1. tetragonal H2O4Sn3 [P-421c]: r2SCAN+rVV10 total magnetic moment per atom 0.00 μ_B/atom
2. tetragonal LiN2Ta [I41/amd]: derived from perturbation theory for the dielectric response (r2SCAN) largest principal refractive index 3.25, largest principal Born effective charge of Ta 8.81 e